Calculations on Au migration by the interstitial mechanism in HfO2 in Pca21 (path: the lowest for long-range travel along one line, charge +3) with r2SCAN (remark: not checked against measurements) yield a migration barrier of 2.02 eV.

Calculations on gaseous MoOClI (name: chloroiodooxomolybdenum) with PBE0-D3(BJ)//ωB97X-D3(BJ) (remark: not checked against measurements) yield a vertical ionization energy of 9.03 eV, an adiabatic ionization energy of 8.88 eV and an adiabatic electron affinity of 2.08 eV.

Calculations on the dissociation of adsorbed AlH2 into adsorbed AlH and H on Rh(111) with harmonic transition-state theory on r2SCAN+rVV10//rev-vdW-DF2 (remark: the same calculation in rev-vdW-DF2 missed its lab check on barriers; a bond is so stretched that an adsorbate may be little more than its pieces; the slab's lower magnetic state isn't used) yield a log10 of the forward rate constant in s⁻¹ (200 °C) of 13.0, a log10 of the forward rate constant in s⁻¹ (300 °C) of 13.0 and a log10 of the forward rate constant in s⁻¹ (400 °C) of 13.1.

With LAK on r2SCAN geometries, we obtain for an O atom (bonded to 2 In and 1 Zn; to 2 In and 2 Zn without the defect; 2.28 Å from the defect) at an O vacancy holding one H (charge +1; as H on metal; the missing O was bonded to 1 In, 1 Ga and 1 Zn; nearest metals Zn at 1.8 Å, Ga at 2.0 Å, In at 2.7 Å, Zn at 3.3 Å and Zn at 3.4 Å) in amorphous In-Ga-Zn oxide (In:Ga:Zn = 5:1:6) (remark: such values missed their lab check; a learned potential made the glass) a quadrupole coupling C_Q of ¹⁷O of 4.71 MHz.

Calculations on H at an interstitial site in amorphous In-Ga oxide (In:Ga = 1:2 at. ratio) (defect charge -1, Ga–H bond of 1.52 Å, H to nearest O 2.38 Å) with r2SCAN (remark: a learned potential made the glass; this method's wavenumbers just missed their lab check) yield a highest harmonic wavenumber of H of 2102 cm-1 and a Bader charge of H of -0.35 e.

Calculations on an In atom (bonded to 5 O; 3.34 Å from the defect) at interstitial H (charge -1; as H on metal; nearest metals Zn at 1.7 Å, Ga at 1.7 Å, Zn at 2.3 Å, Zn at 2.7 Å and Ga at 3.1 Å) in non-crystalline In–Ga–Zn oxide with [In]:[Ga]:[Zn] = 4:1:1 with r2SCAN (remark: such values missed their lab check, which had only other elements; a learned potential made the glass; usually not the lowest form at this charge) yield a quadrupole coupling C_Q of ¹¹⁵In of -211 MHz and a field-gradient asymmetry η of 0.61.

With HSE06 (partly with r2SCAN force constants) + T-matrix and Boltzmann transport, we obtain for Fe on C's site in 3C-SiC in F-43m (charge +1, 1 unpaired electron, Fe relaxed off the site, like an interstitial beside a vacancy, no free-carrier scattering, 1e20 defects/cm³) (remark: the same calculation in r2SCAN missed its lab check on dopants that give free carriers; the defect's scattering is probably a little low; leaves out scattering by the defect's spin or reorientation; may not be converged in the phonon mesh; from a small supercell, whose images affect the defect strongly) a reduction of the lattice thermal conductivity at 300 K of 67 % and an added thermal resistivity at 300 K of 3.8 m K/kW.

Calculations on Ti in place of one Si atom 0.5 Å below the Si-terminated tetragonal MoSi2(112) surface (Ti relaxes off the site) with BEEF-vdW on rescaled rev-vdW-DF2 geometries (remark: the same calculation in rev-vdW-DF2 missed its lab check on pure metals) yield a substitution energy (Ti taken from solid Ti, Si returned to solid Si) of 0.09 eV and a segregation energy (from the like site 4.4 Å deep, negative if this site is favored) of -0.53 eV.

Calculations on cyclo[CH2CH2CH2CH2CH2CH2CH2CH2] adsorbed on Si-terminated IrSi(011) (axes b < a < c) with r2SCAN+rVV10//rev-vdW-DF2 (remark: the same calculation in rev-vdW-DF2 missed its lab check on binding energies) yield a harmonic free energy of adsorption at 10 Pa (200 °C) of 0.47 eV, a harmonic free energy of adsorption at 10 Pa (300 °C) of 0.72 eV and a harmonic free energy of adsorption at 10 Pa (400 °C) of 0.96 eV.

Calculations on the reaction O-H* + MoOCl4 → O-MoOCl3* + HCl on m-ZrO2(-111) hydroxylated with 4.5 bridging OH nm⁻² (in-plane cell area 1.33 nm², pressure of the gas 10 Pa) with transition-state theory on rev-vdW-DF2//r2SCAN+rVV10 (remark: this method missed its lab check on sticking probabilities; a lower path may exist; includes a rearrangement of the surface; the adsorbed product is no minimum) yield a log10 of the net rate per site in s⁻¹, ignoring competing reactions (150 °C) of 4.2, a log10 of the net rate per site in s⁻¹, ignoring competing reactions (250 °C) of 4.2, a log10 of the net rate per site in s⁻¹, ignoring competing reactions (350 °C) of 4.1 and a log10 of the net rate per site in s⁻¹, ignoring competing reactions (450 °C) of 4.1.

With ωB97X-D3(BJ), we obtain for gaseous NHF⁻ (triplet, in loosely held pieces, anion of: fluorohydridonitrogen) a harmonic wavenumber (mode 1 of 4 in ascending order) of 334 cm-1, a harmonic wavenumber (mode 2 of 4 in ascending order) of 774 cm-1, a harmonic wavenumber (mode 3 of 4 in ascending order) of 775 cm-1 and a harmonic wavenumber (mode 4 of 4 in ascending order) of 2372 cm-1.

With r2SCAN + T-matrix and Boltzmann transport, we obtain for a Pt-on-In substitution in cubic indium phosphide in F-43m (1×10²⁰ cm⁻³ of defects in the -1 charge state, neglecting phonon-carrier scattering) (remark: this method missed its lab check on dopants that give free carriers; the defect's scattering is probably a little low; rough, as its electronic state depends on the k-points) a lattice thermal conductivity at 300 K (with only the defect's force-constant change) of 22.0 W/(m K).

With rev-vdW-DF2, we obtain for HCl over Ru(0001) partly covered by a (2×2) O adlayer of one-quarter monolayer in hcp threefold hollows (undissociated, 0.99 molecules/nm²) (remark: not checked against measurements; at best metastable, as a reacted form is lower in r2SCAN+rVV10) an adsorption energy (negative if bound) of -0.62 eV.

Calculations on an O atom (bonded to H and C, and to Ga of the surface; donating an H bond to N) of intact adsorbed EtOH on pristine GaN (10-10) facet (surface coverage 1.01 nm⁻²) with r2SCAN ΔSCF on r2SCAN+rVV10 geometries (remark: not checked against measurements; at best metastable, as a reacted form is lower) yield a core-level O 1s binding-energy shift (relative to O bonded to H and C in gaseous EtOH) of -1.41 eV, an initial-state part of the O 1s shift (relative to O bonded to H and C in gaseous EtOH) of 1.30 eV and a final-state (screening) part of the O 1s shift (relative to O bonded to H and C in gaseous EtOH) of -2.71 eV.

Calculations on MoF6 adsorbed on a full inhibitor layer of acetylacetone (enol) (bound by Hacac → C5H7O2* + H*; 0.7 per nm²) on amorphous SiO2 with 4.1 OH per nm² (1.45 nm² cell, gas at 10 Pa) with transition-state theory on r2SCAN+rVV10 (remark: not checked against measurements; one patch of a glass that a learned potential made; the slab has a lower form; with estimated vibrations) yield a log10 of the equilibrium fractional coverage by the intact molecule, ignoring reactions (400 °C) of -6.8.

Calculations on I loss from SiIOC(CH3)(CHC(CH3)(O))* to give SiOC(CH3)(CHC(CH3)(O))* + I* on RhSi(011) (MnP-type, Si-terminated, axis convention b < a < c) with harmonic transition-state theory on RPBE//rev-vdW-DF2 yield a log10 of the forward rate constant in s⁻¹ (200 °C) of 4.2, a log10 of the forward rate constant in s⁻¹ (300 °C) of 5.7, a log10 of the forward rate constant in s⁻¹ (400 °C) of 6.7 and a log10 of the backward rate constant in s⁻¹ (300 °C, per site at unit coverages) of 9.5.

With r2SCAN-D4/SMD//B3LYP-D4, we obtain for H2F3⁻ attack on a Si(OH)F2-OSiH3 cluster representing SiO2 with Si–O bond rupture in aqueous medium (3 extra explicit H2O, [etchant] = 1 M, associative pathway) (remark: this method missed its lab check; in ωB97M-V/SMD it lies below a neighboring minimum, so is no barrier from that side) a Gibbs energy of the fourth transition state relative to the separated reactants (H transfer, 25 °C) of -32.0 kJ/mol.

With scalar-relativistic r2SCAN, we obtain for a free pair of neutral helium and antimony atoms (lowest electronic state identified) a highest occupied orbital energy (1.4 Å apart) of -4.60 eV, a highest occupied orbital energy (1.5 Å apart) of -4.54 eV, a highest occupied orbital energy (1.6 Å apart) of -4.49 eV, a highest occupied orbital energy (1.8 Å apart) of -4.45 eV, a highest occupied orbital energy (2 Å apart) of -4.52 eV and a highest occupied orbital energy (2.2 Å apart) of -4.97 eV.

With r2SCAN, we obtain for polar orthorhombic (Pca21) Hf0.5Zr0.5O2 with Sr on 3.12% of the cation sites and compensating vacancies on 1.56% of the O sites ((001) layer strained biaxially by -1%, random alloy modelled by a single Zr16Hf15SrO63 SQS, no domain walls, long axis as 1 and polarization direction as 3, fluorite taken as the nonpolar reference) (remark: not checked against measurements) a piezoelectric constant e33 of -1.03 C/m², a piezoelectric constant e31 of -1.21 C/m², a piezoelectric constant e32 of -1.68 C/m², a piezoelectric constant e15 of -0.17 C/m² and a piezoelectric constant e24 of 0.67 C/m².

With HSE06 on r2SCAN geometries, we obtain for an O atom (bonded to 4 Zn; 2.57 Å from the defect) at interstitial H (charge -1; as a hydroxyl; nearest metals Zn at 2.3 Å, Zn at 2.5 Å, Zn at 2.6 Å, In at 2.7 Å and Zn at 3.0 Å) in amorphous In-Zn oxide (In:Zn = 1:3) (remark: such values missed their lab check; a learned potential made the glass; it may ionize in a larger cell; metals trap two of the electrons, and in HSE06 such forms are almost never as stable as charge +1) a quadrupole coupling C_Q of ¹⁷O of -3.01 MHz.

Calculations on the band of the twist of CH2 bonded to C and N (3 modes per cell) at the reacting site after the step Si-H* + Hf(NEtMe)4 → Si-Hf(NEtMe)3* + HNEtMe on H-passivated Si(100)-2×1 surface made up of H–Si–Si–H dimers (1.2 nm² supercell) with rev-vdW-DF2 (remark: not checked against measurements; the product may have lower forms) yield an infrared intensity (per cell, field normal to the surface) of 2.9 km/mol.

With PW6B95-D3(BJ)//ωB97X-D3(BJ) (ωB97X-V for some structures), we obtain for the gas-phase reaction Ru(cymene) + Si(NH2)4 → RuH(NHSi(NH2)3)(cymene) (second reactant: a molecular model of an amino group; surface modeled: silicon nitride; cymene: p-cymene) (remark: not checked against measurements; another of the model's groups binds in the highest saddle, which may lie too low) an activation enthalpy at 298 K (from separated reactants, triplet path) of -0.2 kJ/mol.

Calculations on a Ga atom (neighbours O at 1.83 and 1.91 Å; H at 1.56 Å; nearest metal Ga at 2.70 Å; 1.12 Å from the defect) at an O vacancy holding one H (charge 0; as H on metal; the missing O was bonded to 3 Ga; nearest metals Ga at 1.1 Å, Ga at 1.8 Å, Ga at 3.0 Å, Ga at 3.5 Å and Ga at 3.7 Å) in amorphous Ga2O3 with HSE06 on r2SCAN geometries (remark: not checked against measurements; a learned potential made the glass; this method's Ga and In couplings were 30 to 70% too small in two measured radicals; the isotropic part lacks core polarization; this form is never the stable one in HSE06) yield an isotropic ⁶⁹Ga hyperfine coupling of 56.0 MHz, a principal ⁶⁹Ga hyperfine value (smallest in size) of -20.0 MHz, a principal ⁶⁹Ga hyperfine value (middle in size) of -24.0 MHz and a principal ⁶⁹Ga hyperfine value (largest in size) of 213 MHz.

With LAK with a full core hole on r2SCAN geometries, we obtain for an O atom (neighbours Ga at 1.90 Å (which has 5 O), In at 2.09 Å (6 O), In at 2.14 Å (6 O)) in amorphous In-Ga-Zn oxide (In:Ga:Zn = 5:1:3) (defect-free, quenched sample 3, 1 eV broadening, energy scale calibrated to ZnO's measured peak) (remark: not checked against measurements; a learned potential made the glass) a peak cross-section of the O K-edge absorption (1st of 2 peaks) of 1.10 Mb and a peak cross-section of the O K-edge absorption (2nd of 2 peaks) of 0.55 Mb.